Calculated properties

Calculations on chlorine incorporated on the tellurium sublattice in Sc₂AsTe in #166 (on 1 of 7 sublattice sites) with r²SCAN yield a substitution energy of -0.20 eV.
Calculations on indium incorporated on the aluminum sublattice (next to 3 P and 1 Si) in AlSiP in #156 (on 1 of 18 sublattice sites) with r²SCAN yield a substitution energy of 0.69 eV.